Calculated properties

formula & symmetry & functional & result \\
\hline
Ca₂ZnSbAs & P2₁/m, no. 11 & r2SCAN+rVV10 & hole mass (along b) 0.094 m_e; hole mass (at 3° from the normal to the bc plane) 0.68 m_e; hole mass (at 3° from c) 0.73 m_e \\
Sr₄CoMn₂O₉ & P1, no. 1 & r2SCAN+U & hole mass (at 2° from the normal to the bc plane) 3.3 m_e; hole mass (at 2° from [011]) 18 m_e; hole mass (along [01−1]) 50 m_e \\
Cu₂HgSiSeS₃ & Cm, no. 8 & DFT (r2SCAN) & hole mass (normal to the bc plane) 0.48 m_e; hole mass (along b) 1.4 m_e; hole mass (along c) 1.9 m_e \\
Hg3HfSe2F6 & P-3m1 & DFT (r2SCAN) & hole mass (in the ab plane) 3.2 m_e; hole mass (along c) 3.2 m_e \\
Ti2FePdBi2 & I-42d & DFT (r2SCAN) & hole mass (in the ab plane) 0.66 m_e; hole mass (along c) 19 m_e \\
CmHBr₂ & P6₃/mmc, no. 194 & r2SCAN+rVV10 & hole mass (in the ab plane) 1.5 m_e; hole mass (along c) 1.2 m_e \\
benitoite (BaTiSi₃O₉) & - & DFT (r2SCAN) & hole mass (in the ab plane) 7.2 m_e; hole mass (along c) 1.2 m_e \\
C₂N₃S₃ & P2₁/c, no. 14 & r2SCAN+rVV10 & hole mass (along b) 7.2 m_e; hole mass (along c) 15 m_e; hole mass (normal to the bc plane) 37 m_e \\
Li₄AuI₅ & R3m, no. 160 & r2SCAN+rVV10 & hole mass (in the ab plane) 0.55 m_e \\
Li₄Mn₅O₁₀ & P-1, no. 2 & r2SCAN+U & hole mass (at 28° from the normal to the bc plane) 2.1 m_e; hole mass (at 2° from [1−11]) 3.2 m_e; hole mass (at 18° from b) 23 m_e \\
Rb3Nd2PmS6 & C2/m & r2SCAN+rVV10 & hole mass (along b) 0.71 m_e; hole mass (along a) 0.72 m_e; hole mass (normal to the ab plane) 3.9 m_e \\
GeSb & C2/m, no. 12 & r2SCAN+rVV10 & hole mass (along b) 0.14 m_e; hole mass (normal to the bc plane) 0.26 m_e; hole mass (along c) 0.52 m_e \\